Within transition-state theory on ωB97M-V//r2SCAN+rVV10, tetrakis(ethylmethylamido)hafnium adsorbed on a full inhibitor layer of (dimethylamino)trimethylsilane (bound by SiMe3(NMe2) + H* → SiC3H9* + C2H7N; 2.5 per nm²), less one molecule per cell, on amorphous HfO2 surface with an OH density of 6.7 nm⁻² (1.19 nm² cell) (remark: not checked against measurements; crowded by its periodic images; one patch of a glass that a learned potential made; with estimated vibrations) is found to have an Arrhenius parameter Ea of molecular desorption at 250 °C of 1.28 eV, a log10 of the first-order rate constant for molecular desorption in s⁻¹ at 150 °C of 5.1, a log10 of the first-order rate constant for molecular desorption in s⁻¹ at 250 °C of 8.1 and a log10 of the first-order rate constant for molecular desorption in s⁻¹ at 350 °C of 10.0.
Mo(CO)6 adsorbed on a full inhibitor layer of HCOOH (bound by HCOOH + OH* → CHO2* + H2O; 4.5 per nm²) on amorphous Al2O3 with 7.2 OH per nm² (1.11 nm² cell) was studied in transition-state theory on r2SCAN+rVV10 (remark: not checked against measurements; one patch of a glass that a learned potential made; the slab has a lower form; with estimated vibrations), where its Arrhenius parameter Ea of molecular desorption at 250 °C equals 0.47 eV, its log10 of the pre-exponential factor for molecular desorption in s⁻¹ at 250 °C equals 16.4, its log10 of the first-order rate constant for molecular desorption in s⁻¹ at 150 °C equals 10.8, its log10 of the first-order rate constant for molecular desorption in s⁻¹ at 250 °C equals 11.9 and its log10 of the first-order rate constant for molecular desorption in s⁻¹ at 350 °C equals 12.6.
Within transition-state theory on optB88-vdW//r2SCAN+rVV10, TiCl4 adsorbed on a full inhibitor layer of butanethiol (bound by BuSH → C4H9S* + ½ H2; 5.7 per nm²), less one molecule per cell, on Ru (0001), bare (1.57 nm² cell) (remark: not checked against measurements; each molecule is taken to wait as the bound ion; it binds more strongly between the inhibitors; the adsorbed precursor is ionized, so this holds only at about one per cell; with estimated vibrations) is found to have an Arrhenius parameter Ea of molecular desorption at 250 °C of 0.96 eV, a log10 of the first-order rate constant for molecular desorption in s⁻¹ at 150 °C of 4.8, a log10 of the first-order rate constant for molecular desorption in s⁻¹ at 250 °C of 7.0 and a log10 of the first-order rate constant for molecular desorption in s⁻¹ at 350 °C of 8.4.
Ge2H6 adsorbed on methyl-functionalized amorphous SiO2 (model of SiOCH) with 2.8 Si-CH3/nm² and 1.4 OH/nm² (1.45 nm² cell) was studied in transition-state theory on rev-vdW-DF2//r2SCAN+rVV10 (remark: not checked against measurements; one patch of a glass that a learned potential made; the slab may have a lower form), where its Arrhenius parameter Ea of molecular desorption at 250 °C equals 0.31 eV, its log10 of the first-order rate constant for molecular desorption in s⁻¹ at 150 °C equals 12.0 and its log10 of the first-order rate constant for molecular desorption in s⁻¹ at 250 °C equals 12.8.
MoCl5 adsorbed on a full inhibitor layer of 2,2,6,6-tetramethyl-3,5-heptanedione (enol) (bound by Hthd + NH2* → C11H19O2* + NH3; 1.7 per nm²) on NH2/NH-terminated amorphous Si3N4 (4.3 NH2/nm², 4.3 NH/nm²) (1.16 nm² cell) was studied in transition-state theory on r2SCAN+rVV10 (remark: not checked against measurements; its electronic state is in doubt; one patch of a glass that a learned potential made; the slab has a lower form; with estimated vibrations), where its Arrhenius parameter Ea of molecular desorption at 400 °C equals 0.63 eV, its log10 of the pre-exponential factor for molecular desorption in s⁻¹ at 400 °C equals 16.4, its log10 of the first-order rate constant for molecular desorption in s⁻¹ at 250 °C equals 10.3, its log10 of the first-order rate constant for molecular desorption in s⁻¹ at 400 °C equals 11.7 and its log10 of the first-order rate constant for molecular desorption in s⁻¹ at 550 °C equals 12.5.
Within transition-state theory on optB88-vdW//r2SCAN+rVV10, MoCl5 adsorbed on a full inhibitor layer of acetic acid (bound by AcOH → C2H3O2* + ½ H2; 7.4 per nm²), less one molecule per cell, on bare W(110) (1.48 nm² cell) (remark: not checked against measurements; each molecule is taken to wait as the bound ion; the adsorbed precursor is ionized, so this holds only at about one per cell; with estimated vibrations) is found to have an Arrhenius parameter Ea of molecular desorption at 400 °C of 1.73 eV, a log10 of the first-order rate constant for molecular desorption in s⁻¹ at 250 °C of 0.1, a log10 of the first-order rate constant for molecular desorption in s⁻¹ at 400 °C of 3.9 and a log10 of the first-order rate constant for molecular desorption in s⁻¹ at 550 °C of 6.2.
Tricarbonyl(trimethylenemethane)ruthenium adsorbed on a full inhibitor layer of bis(dimethylamino)dimethylsilane (bound by SiMe2(NMe2)2 → SiC4H12N* + C2H6N*; 1.1 per nm²) on bare TiN(100) slab (1.78 nm² cell) was studied in transition-state theory on optB88-vdW//r2SCAN+rVV10 (remark: not checked against measurements; its electronic state is in doubt; with estimated vibrations), where its Arrhenius parameter Ea of molecular desorption at 250 °C equals 0.83 eV, its log10 of the first-order rate constant for molecular desorption in s⁻¹ at 150 °C equals 7.5, its log10 of the first-order rate constant for molecular desorption in s⁻¹ at 250 °C equals 9.5 and its log10 of the first-order rate constant for molecular desorption in s⁻¹ at 350 °C equals 10.7.